- VTlHCl6 (P1): r²SCAN+U+rVV10 shortest H–Cl bond length 1.32 Å, shortest V–Cl bond length 2.17 Å, shortest Tl–Cl bond length 3.10 Å
- AgPt2B (R-3m): r²SCAN shortest Pt–B bond length 2.15 Å, shortest Pt–Ag bond length 2.86 Å
- Ag6Ge2O7 (P2_1): r²SCAN shortest Ge–O bond length 1.74 Å, shortest Ag–O bond length 2.15 Å
- C11H8FeN4O7 (P-1): r²SCAN+rVV10 shortest O–H bond length 0.97 Å, shortest C–N bond length 1.16 Å, shortest C–O bond length 1.23 Å, distance between nearest carbon atoms 1.39 Å, shortest Fe–N bond length 2.02 Å
- LaAlO3 (Cmcm): r²SCAN shortest Al–O bond length 1.73 Å, shortest La–O bond length 2.37 Å
- Zr5C4O (Immm): r²SCAN shortest Zr–C bond length 2.24 Å, shortest Zr–O bond length 2.34 Å
- Cu2HgI3Cl (Cm): r²SCAN+rVV10 shortest Cu–Cl bond length 2.30 Å, shortest Cu–I bond length 2.59 Å, shortest Hg–Cl bond length 2.75 Å
- Mn(N2H4)(SO4) (Pccn): r²SCAN shortest N–H bond length 1.02 Å, shortest S–O bond length 1.48 Å, shortest Mn–O bond length 2.17 Å
- Au6SnBi (Pmm2): r²SCAN distance between nearest gold atoms 2.81 Å, shortest Au–Sn bond length 2.94 Å, shortest Au–Bi bond length 3.02 Å
- HgB2C8N8 (P-3m1): r²SCAN+rVV10 shortest C–N bond length 1.15 Å, shortest B–C bond length 1.58 Å, shortest Hg–N bond length 2.36 Å
- Sn4V6Hf (R-3m): r²SCAN distance between nearest vanadium atoms 2.52 Å, shortest V–Sn bond length 2.74 Å, shortest Hf–Sn bond length 2.83 Å
- Zn2Fe (Cmcm): r²SCAN distance between nearest iron atoms 2.52 Å, shortest Fe–Zn bond length 2.58 Å, distance between nearest zinc atoms 2.59 Å
- Ni2SmGe2 (I4/mmm): r²SCAN shortest Ni–Ge bond length 2.35 Å, shortest Sm–Ge bond length 3.16 Å
- Ni2MnW (I4/mmm): r²SCAN distance between nearest nickel atoms 2.55 Å, shortest W–Mn bond length 2.55 Å
- Ga3Mg2Y (P-3m1): r²SCAN shortest Mg–Ga bond length 2.84 Å, shortest Y–Ga bond length 3.00 Å
- C12H2AgCl2N4 (P2/c): r²SCAN+rVV10 shortest C–H bond length 1.08 Å, shortest C–N bond length 1.16 Å, distance between nearest carbon atoms 1.37 Å, shortest C–Cl bond length 1.72 Å, shortest Ag–N bond length 2.25 Å